Computed values

When Sc10RuRhPd6CuHg in P4/nmm (species: O2) is calculated with DFT-r2SCAN, the energy liberated on incorporation of O2 is 12.44 eV per molecule and the first-step O2 uptake by mass is 1.0 %.